When FeCoPd in I4mm is calculated with DFT (LDA), the density of states within about 0.2 eV of the Fermi energy is 0.933 states/eV per atom, the average Fermi velocity is 2.806 10⁵ m/s, the electron spin polarization in an energy window around E_F is -63.43 % and the highest spin magnetic moment among all atomic sites is 2.766 μ_B.